{"compound": "adsorbate-free Ta (110) facet", "system": "surface Ta atom (bonded to H and 10 Ta, and to Si of the adsorbate; 0.1 Å above the adsorbate-free surface's top heavy atom; one of 4 alike) beside the adsorbed product of the step Si2H6 → SiH3* + SiH3*, coverage 0.81 × 10¹⁴ cm⁻²", "method": "r²SCAN+rVV10", "remark": "the product may have lower forms", "tantalum–hydrogen bond length [Å]": 1.92, "smallest bonded Ta–Ta distance [Å]": 2.77, "largest bond length d(Ta–Ta) [Å]": 3.40, "Ta(surface)-Si(adsorbate) bond distance [Å]": 2.63}